Simulation summary

crystal, space group, case, method, remark, result
Ca3Lu4O9, #155, -, DFT-PBEsol, -, "second-order elastic constant C13 66.86 GPa; second-order elastic constant C33 252.1 GPa; second-order elastic constant C44 42.95 GPa; isotropic Poisson ratio (VRH) 0.313; aggregate compressional wave velocity V_P 5.425 km s⁻¹; speed of sound (shear waves, polycrystal) 2.830 km s⁻¹"
Mg2Zn2S3Te, #38, "-3.6% strain along the [010] axis, no transverse cell relaxation", DFT-PBEsol, -, lowest q = 0 optical phonon frequency ν_opt (minus sign if imaginary) 38.86 cm⁻¹
Au2BrI, P-421m, at 2 GPa, r²SCAN+D3(BJ), -, relative volume variation -7.606 %
Y4Al2O, #139, -, MACE-MPA-0 (machine-learned potential), -, K_0 63 GPa
Sr6SiGeO2, Imm2, -, PET-OMAD-S (machine-learned potential), -, cell volume per atom 24.9 A^3/atom
RbSeO4, #2, -, HISS, -, calculated smallest valence-to-conduction band gap at the same k-point 7.075 eV
Mg2NiO3, #164, -, DFT (LDA), -, magnetic moment per atom 0.33 μB per atom
TaMoS3Te, P3m1, -, rVV10, without LO-TO splitting, top zone-centre optical mode 414 cm⁻¹
Nb6IrAl, Pm-3, -, DFT-r2SCAN, -, electrical resistivity at 300 K 74.9 μΩ·cm
SrAg2GeSi, #42, -, DFT-HSE06, -, calculated band-gap energy 0.00 eV
FeCu3, #123, -, DFT-HSE06, -, DOS within ~0.4 eV of E_F 0.345 states/eV per atom; VRH shear modulus G 42.53 GPa; Hill-averaged Young's modulus 113.9 GPa; second-order elastic constant C11 146.6 GPa; second-order elastic constant C12 106.1 GPa; second-order elastic constant C13 103.2 GPa
BeB2C2, #58, -, revTPSS, -, enthalpy of formation -0.02 eV/atom
In2Al2NP3, #25, -, DFT-HSE06, -, calculated band-gap energy 0.82 eV
TiMo5Si4, #123, -, DFT-r2SCAN, -, cell volume per atom 14.4 A^3/atom
Zr2MoPt, #225, -, PET-OMAD-S (machine-learned potential), -, enthalpy of formation -0.54 eV/atom
ScHfSnN, #186, -, MACE-MPA-0 (machine-learned potential), -, enthalpy of formation -1.19 eV/atom